Computed values

CF2 on the (0001) surface of θ-TaN with a full NH layer in the positions of the next N (coverage 1.12 per nm², intact) was studied in r2SCAN+rVV10 (remark: not checked against measurements; an idealized termination; at best metastable, as a reacted form is lower in r2SCAN+rVV10; a bond of the surface opens), where its adsorption energy (negative if bound) equals -2.06 eV.

An interstitial Co atom in zincblende ZnTe was studied in DD-RSH-CAM (remark: a lower state may be missing; this method missed its lab check), where its highest stable charge equals 2 e and its lowest stable charge equals -1 e.

Within HSE06-D3(BJ)//r2SCAN+rVV10, hexafluoroacetylacetone (enol) adsorbed on amorphous HfO2 surface with an OH density of 6.7 nm⁻² (1.19 nm² cell) (remark: not checked against measurements; one patch of a glass that a learned potential made) is found to have a molecular adsorption energy (negative if bound) of -1.10 eV.

Within DFT (PBEsol), a N vacancy defect in rocksalt TiN (Fm-3m) (remark: not checked against measurements) is found to have an isotropic principal value of the elastic dipole (positive if it expands the crystal) of -0.6 eV.